Computed values

crystal	space group	case	method	remark	result
MgO	-	missing Mg atom next to substitutional B on the Mg site, charge 0, spin 1/2, about Cs symmetry, nucleus: B with 3 O at 1.39 to 1.45 Å and 2 Mg at 2.40 Å, part of the defect, 3.34 Å from the atom with the most spin	r2SCAN on HSE06 geometries	HSE06, which gave the structure, may spread the hole too far; in a test radical the isotropic part was over 25% off the all-electron value	isotropic hyperfine parameter a for ¹¹B -0.97 MHz; b(¹¹B) (A∥ = a + 2b) 0.43 MHz
BN	F-43m	Ni on B's site, charge 0, spin 3/2, about Td symmetry, nucleus: B with 4 N at 1.53 to 1.58 Å, 2.6 Å from the atom with the most spin, mean of 12 alike	DD-PBE0 on HSE06 geometries	-	isotropic hyperfine parameter a for ¹¹B -1.11 MHz; b(¹¹B) (A∥ = a + 2b) 1.10 MHz; net spin within the atom's Voronoi cell 0.004 electrons
4H-SiC	P63mc	B on C's site next to Mg on Si's site, 4H polytype, charge 0, spin 1/2, on the hexagonal site of Si and the quasi-cubic site of C, about C1 symmetry, nucleus: B with 3 Si at 1.93 Å and 1 Mg at 2.29 Å, part of the defect, 3.6 Å from the atom with the most spin	PBEsol on HSE06 geometries	this charge is never the stable one	isotropic hyperfine parameter a for ¹¹B -0.98 MHz; b(¹¹B) (A∥ = a + 2b) 3.45 MHz; e²qQ/h for ¹¹B 4.69 MHz; net spin within the atom's Voronoi cell 0.035 electrons